We ran r²SCAN+rVV10 on InTh₂ (I4/mcm, #140) and found that its formation energy is -0.3 eV/atom.